Computed values

[HSE06] cubic boron nitride, substitutional P impurity at the B site, charge state +1, 1 unpaired electron: distance from P to N (the 3 nearest N) = 1.64 Å, stretching force constant between P and N (the 3 nearest N) = 24.4 eV/Å², distance from P to N (the 4th nearest N) = 1.74 Å, stretching force constant between P and N (the 4th nearest N) = 10.5 eV/Å²
[r²SCAN] wurtzite aluminum nitride, P interstitial, q = -1: distance from P to N (the nearest N) = 1.71 Å, stretching force constant between P and N (the nearest N) = 23.9 eV/Å², distance from P to Al (the nearest Al) = 2.14 Å, stretching force constant between P and Al (the nearest Al) = 16.9 eV/Å², distance from P to Al (the 2nd nearest Al) = 2.15 Å, stretching force constant between P and Al (the 2nd nearest Al) = 15.8 eV/Å²